Simulation summary

HSE06 hybrid DFT run on AgAu2Ca4Pd (11-20) in #166, film thickness 5.0 Å finished: N(E) within ~0.2 eV of EF = 0.387 states/eV per atom
HSE06 hybrid DFT run on Al2NiPtTi2 (11-20) in #187, film thickness 4.3 Å finished: N(E) within ~0.2 eV of EF = 0.742 states/eV per atom
GGA-PBEsol run on CuNi, slab model of the (001) surface, thickness ≈ 8 Å, indexed as {10-11} in the underlying hexagonal cell, Co substituted for the outermost Cu finished: N(E) within ~0.2 eV of EF = 1.462 states/eV per atom, spin polarization near the Fermi level = -76.90 %, largest single-site spin moment (m_max) = 1.834 μ_B
HISS run on Cu3Ga2Sc (10-10) in #194, film thickness 7.2 Å finished: N(E) within ~0.2 eV of EF = 0.368 states/eV per atom